Calculated properties

Task: estimate the r²SCAN+rVV10 result for glassy Al0.56Si0.44OxNy (N/(N+O) = 0.44) (remark: a learned potential made the glass).
Answer: Cahill-Pohl minimum thermal conductivity at 300 K 1.5 W/(m K), Cahill-Pohl minimum thermal conductivity at high temperature 2.0 W/(m K), longitudinal speed of sound 8.62 km/s and transverse speed of sound 4.88 km/s

Task: estimate the r²SCAN result for glassy Sn0.41Zn0.4Al0.19O1.505 (remark: a learned potential made the glass).
Answer: static dielectric constant 13.973

Task: estimate the r²SCAN+rVV10 result for glassy Al0.49Si0.32Hf0.19OxNy (N/(N+O) = 0.2) (remark: a learned potential made the glass).
Answer: harmonic heat capacity (500 K) 0.657 J/(g K) and harmonic heat capacity (600 K) 0.693 J/(g K)

Q: What does r²SCAN+rVV10 give for glassy Al0.68Mg0.22Si0.1O1.44 (remark: a learned potential made the glass)?
A: The harmonic heat capacity (500 K) is 1.02 J/(g K) and the harmonic heat capacity (600 K) is 1.08 J/(g K).

Q: What does r²SCAN+rVV10 give for glassy Zn0.46Sn0.23In0.17W0.14O1.595 (remark: a learned potential made the glass; this method failed its lab check; its conductivities tend to be low)?
A: The Allen-Feldman thermal conductivity (100 K) is 0.411 W/(m K), the Allen-Feldman thermal conductivity (150 K) is 0.533 W/(m K), the Allen-Feldman thermal conductivity (200 K) is 0.615 W/(m K), the Allen-Feldman thermal conductivity (250 K) is 0.671 W/(m K), the Allen-Feldman thermal conductivity (400 K) is 0.758 W/(m K) and the Allen-Feldman thermal conductivity (500 K) is 0.784 W/(m K).

Task: estimate the r²SCAN+rVV10 result for glassy La0.49Hf0.26Ba0.25OxNy (N/(N+O) = 0.13) (remark: a learned potential made the glass).
Answer: harmonic heat capacity (100 K) 0.158 J/(g K), harmonic heat capacity (150 K) 0.215 J/(g K), harmonic heat capacity (200 K) 0.253 J/(g K), harmonic heat capacity (250 K) 0.279 J/(g K), harmonic heat capacity (300 K) 0.296 J/(g K) and harmonic heat capacity (400 K) 0.317 J/(g K)

Task: estimate the r²SCAN+rVV10 result for glassy Ge12Si30Te58 (remark: a learned potential made the glass).
Answer: harmonic heat capacity (100 K) 0.179 J/(g K), harmonic heat capacity (150 K) 0.213 J/(g K), harmonic heat capacity (200 K) 0.233 J/(g K), harmonic heat capacity (250 K) 0.245 J/(g K), harmonic heat capacity (300 K) 0.253 J/(g K) and harmonic heat capacity (400 K) 0.261 J/(g K)

Task: estimate the r²SCAN+rVV10 result for glassy Si0.59Al0.25La0.16OxNy (N/(N+O) = 0.27) (remark: a learned potential made the glass; this method failed its lab check; its conductivities tend to be low).
Answer: Allen-Feldman thermal conductivity (600 K) 1.07 W/(m K)

Task: estimate the r²SCAN+rVV10 result for glassy Hf0.76La0.14Al0.1O1.88 (remark: a learned potential made the glass).
Answer: density 8.51 g/cm³

Task: estimate the r²SCAN+rVV10 result for amorphous Hf56Sc33Si11 oxynitride with 50% N (remark: a learned potential made the glass; this method failed its lab check; its conductivities tend to be low).
Answer: Allen-Feldman thermal conductivity at 300 K 0.785 W/(m K) and thermal diffusivity at 300 K 0.329 mm²/s

Task: estimate the r²SCAN+rVV10 result for glassy Sn0.4Zn0.36In0.24O1.52 (remark: a learned potential made the glass).
Answer: electronic dielectric constant 4.38 and static dielectric constant 15.1

Task: estimate the r²SCAN+rVV10 result for glassy La0.48Hf0.44Zr0.08O1.76 (remark: a learned potential made the glass; this method failed its lab check; its conductivities tend to be low).
Answer: Allen-Feldman thermal conductivity (100 K) 0.412 W/(m K), Allen-Feldman thermal conductivity (150 K) 0.552 W/(m K), Allen-Feldman thermal conductivity (200 K) 0.651 W/(m K), Allen-Feldman thermal conductivity (250 K) 0.719 W/(m K), Allen-Feldman thermal conductivity (400 K) 0.820 W/(m K) and Allen-Feldman thermal conductivity (500 K) 0.850 W/(m K)

Task: estimate the HSE06 result for the point defect P(Ga) in glassy O0.5714In0.1429Ga0.1429Zn0.1429 (remark: this method failed its lab check; a learned potential made the glass; only 3 of 6 sites gave a value; often metastable; the carrier often lies away from the defect).
Answer: standard deviation over sites of the transition level above valence band (+2/0) 0.22 eV

Q: What does HSE06 give for the point defect Cl(i) in glassy O0.7143Ta0.2857 (site-averaged) (remark: this method missed its lab check; a learned potential made the glass; often inside a band)?
A: The vertical level above valence band (charge 0 to +1) is -0.08 eV and the vertical level below conduction band (charge 0 to +1) is 4.96 eV.

Q: What does r²SCAN+rVV10 give for amorphous Si77Zn23 oxide (remark: a learned potential made the glass; the cells have voids; this method failed its lab check; its conductivities tend to be low)?
A: The Allen-Feldman thermal conductivity (100 K) is 0.423 W/(m K), the Allen-Feldman thermal conductivity (150 K) is 0.570 W/(m K), the Allen-Feldman thermal conductivity (200 K) is 0.672 W/(m K), the Allen-Feldman thermal conductivity (250 K) is 0.745 W/(m K), the Allen-Feldman thermal conductivity (400 K) is 0.876 W/(m K) and the Allen-Feldman thermal conductivity (500 K) is 0.924 W/(m K).

Q: What does r²SCAN+rVV10 give for amorphous In83Sn17 oxide (remark: a learned potential made the glass)?
A: The electronic dielectric constant is 4.49 and the static dielectric constant is 16.3.